DFT results

inverse Heusler CoFe₂Si (F-43m, no. 216) by DFT-r2SCAN -> average interband ε_2 from 800 to 2500 nm 10.3, spectrally averaged (700–1350 nm) volume-normalised absorption of a small nanosphere in water 5.0 μm² per μm³, spectrally averaged (400–700 nm) volume-normalised absorption of a small nanosphere in water 12.9 μm² per μm³
CoLa₂Sn₄(1 1 3) (Amm2, no. 38) by DFT-r2SCAN -> γ_surf 0.84 J m⁻²
MnP-type RhSi by DFT-r2SCAN -> r2SCAN resistivity of a square wire of width 8 nm at room temperature, including any spin-orbit correction 34.7 μΩ-cm, Drude momentum relaxation time of electrons at room temperature in r2SCAN, with any spin-orbit coupling correction included 14.9 fs, electron-phonon resistivity at 77 K in the Ziman approximation 8.54 μΩ-cm, Drude plasma energy at the r2SCAN level, with any correction for the spin-orbit interaction 2.55 eV, d ln ρ_e-ph/dT at room temperature (r2SCAN, SOC-corrected where applicable) 0.368 % per K, resistivity anisotropy ρ_max/ρ_min (r2SCAN, with any spin-orbit correction) 10.01
O₁₅Pb₅Ti₄Zr (Cmm2, no. 35) by DFT-HSE06 -> magnetic moment per atom 0.00 μ_B/atom
BeCdGe₂Sb₄ (I-4, no. 82) by DFT-r2SCAN -> K_0 52 GPa
Ga₂O₄Pb (Ama2, no. 40) by r2SCANh (remark: without LO-TO splitting) -> top zone-centre optical mode 799 cm-1
Ag₆Zn₇ (I4/mmm, no. 139) by DFT-PBEsol -> K_0 115 GPa
Mg₂O₃Zn (Cmc2₁, no. 36) by DFT-r2SCAN -> D_calc 3.80 g/cm^3, energy relative to competing phases 72 meV per atom, cohesive energy 4.69 eV atom⁻¹